First-principles data

According to PBEsol on r2SCAN+rVV10 geometries, anatase TiO2 with 1 In for Ti and 1 F for O in 16 formula units (lowest arrangement found, stress-free, space group Pmm2, the ideal anatase cell's axes a ≤ b) (remark: not checked against measurements) has a mean Born dynamical charge of oxygen in the a direction of -3.05 e, an average Born effective charge of O along the b axis of -3.23 e, an avg. O Born effective charge (BEC, cc component) of -2.80 e, a mean Born dynamical charge of fluorine in the a direction of -3.34 e, an average Born effective charge of F along the b axis of -0.82 e and an avg. F Born effective charge (BEC, cc component) of -1.11 e.
At the PBEsol on r2SCAN+rVV10 geometries level, a rutile TiO<sub>2</sub> supercell (16 formula units) with 1 Lu substituting for Ti and 1 F for O (space group Cm, lowest-energy configuration sampled, fully relaxed at zero pressure, a ≤ b in the parent rutile frame) (remark: not checked against measurements; the rutile cell can't hold a distortion that may lower it) shows a mean Born dynamical charge of oxygen in the a direction of -3.00 e, an average Born effective charge of O along the b axis of -3.00 e, an avg. O Born effective charge (BEC, cc component) of -3.68 e, a mean Born dynamical charge of fluorine in the a direction of -1.74 e, an average Born effective charge of F along the b axis of -1.74 e and an avg. F Born effective charge (BEC, cc component) of -1.84 e.
At the PBEsol on r2SCAN+rVV10 geometries level, the 8-formula-unit perovskite BaTiO<sub>3</sub> cell containing 2 N in place of O and 1 vacant O site (most stable configuration found, fully relaxed, P1 symmetry, pseudocubic a ≤ b ≤ c) (remark: not checked against measurements) shows a mean Born dynamical charge of oxygen in the a direction of -3.28 e, an average Born effective charge of O along the b axis of -2.95 e, an avg. O Born effective charge (BEC, cc component) of -2.77 e, a mean Born dynamical charge of nitrogen in the a direction of -2.08 e, an average Born effective charge of N along the b axis of -3.77 e and an avg. N Born effective charge (BEC, cc component) of -4.00 e.